crystal	system	theory	remark	Bader atomic charge q(Ir) in the electronic ground state [e]	Q_Bader of Ir (final state, incl. core-hole charge) [e]
Ir(111) with one fcc-bound O atom per four top-layer Ir atoms (2×2 periodicity)	surface Ir atom (bonded to O and 9 Ir, and to Zn of the adsorbate; 1.2 Å below the adsorbate-free surface's top heavy atom; one of 3 alike) beside reacted ZnMe2 (split into CH3Zn (on Ir) and CH3 (on Ir)), coverage 0.98 × 10¹⁴ cm⁻²	r2SCAN on r2SCAN+rVV10 geometries	other products may be lower	0.12	-0.03